When LiBaAlBi₂ [I4̄m2, tetragonal] is calculated with r2SCAN+rVV10, the mean Bader effective charge Q_B of Li is 0.86 e, the mean Bader effective charge Q_B of Ba is 1.32 e, the mean Bader effective charge Q_B of Al is 1.18 e and the mean Bader effective charge Q_B of Bi is -1.68 e.

When Fe2Ge [Pnma] is calculated with r²SCAN, the mean Bader effective charge Q_B of Fe is 0.17 e and the mean Bader effective charge Q_B of Ge is -0.34 e.

We ran r²SCAN on Cr5FeIr6 [Immm] and found that its mean Bader effective charge Q_B of Cr is 0.96 e, its mean Bader effective charge Q_B of Fe is 0.64 e and its mean Bader effective charge Q_B of Ir is -0.91 e.

When Pb(SeH)I [P6₃mc, hexagonal] is calculated with r2SCAN+rVV10, the mean Bader effective charge Q_B of Pb is 1.03 e, the mean Bader effective charge Q_B of H is -0.02 e, the mean Bader effective charge Q_B of Se is -0.44 e and the mean Bader effective charge Q_B of I is -0.56 e.

When C₄H₄ClN₃ [Cmce, orthorhombic] is calculated with r2SCAN+rVV10, the mean Bader effective charge Q_B of C is 0.74 e, the mean Bader effective charge Q_B of H is 0.29 e, the mean Bader effective charge Q_B of N is -1.30 e and the mean Bader effective charge Q_B of Cl is -0.25 e.

We ran r²SCAN on Mo₃Ni [Cmmm, orthorhombic] and found that its mean Bader effective charge Q_B of Mo is 0.14 e and its mean Bader effective charge Q_B of Ni is -0.43 e.

When Ca₃Ga₂P₄ [C2/c, monoclinic] is calculated with r²SCAN, the mean Bader effective charge Q_B of Ca is 1.46 e, the mean Bader effective charge Q_B of Ga is 0.82 e and the mean Bader effective charge Q_B of P is -1.50 e.

We ran r²SCAN on Zr5Si3Bi [P63/mcm] and found that its mean Bader effective charge Q_B of Zr is 1.19 e, its mean Bader effective charge Q_B of Si is -1.70 e and its mean Bader effective charge Q_B of Bi is -0.87 e.

We ran r2SCAN+rVV10 on La6IrPt2Br3 [C2/m] and found that its mean Bader effective charge Q_B of La is 1.48 e, its mean Bader effective charge Q_B of Ir is -2.18 e, its mean Bader effective charge Q_B of Pt is -2.05 e and its mean Bader effective charge Q_B of Br is -0.86 e.

We ran r2SCAN+rVV10 on Ba₃MnNpS₆ [R3̄c, rhombohedral] and found that its mean Bader effective charge Q_B of Ba is 1.48 e, its mean Bader effective charge Q_B of Mn is 1.25 e, its mean Bader effective charge Q_B of Np is 1.98 e and its mean Bader effective charge Q_B of S is -1.28 e.

We ran r2SCAN+rVV10 on Ba₂Au₂P [C2/m, monoclinic] and found that its mean Bader effective charge Q_B of Ba is 1.33 e, its mean Bader effective charge Q_B of Au is -0.83 e and its mean Bader effective charge Q_B of P is -0.99 e.

We ran r²SCAN on SrCaPd4 [F-43m] and found that its mean Bader effective charge Q_B of Sr is 1.32 e, its mean Bader effective charge Q_B of Ca is 1.38 e and its mean Bader effective charge Q_B of Pd is -0.68 e.

We ran r²SCAN on PdIn₆Sn₂ [Amm2, orthorhombic] and found that its mean Bader effective charge Q_B of Pd is -0.88 e, its mean Bader effective charge Q_B of In is 0.22 e and its mean Bader effective charge Q_B of Sn is -0.23 e.

When Pb₆HgCl₁₂ [R3̄, rhombohedral] is calculated with r2SCAN+rVV10, the mean Bader effective charge Q_B of Pb is 1.35 e, the mean Bader effective charge Q_B of Hg is 0.02 e and the mean Bader effective charge Q_B of Cl is -0.67 e.

We ran r²SCAN on Sr₃CuGa₂ [Pnma, orthorhombic] and found that its mean Bader effective charge Q_B of Sr is 1.26 e, its mean Bader effective charge Q_B of Cu is -0.86 e and its mean Bader effective charge Q_B of Ga is -1.46 e.

When Zr₆Mn₇ [C2/m, monoclinic] is calculated with r²SCAN, the mean Bader effective charge Q_B of Zr is 0.76 e and the mean Bader effective charge Q_B of Mn is -0.65 e.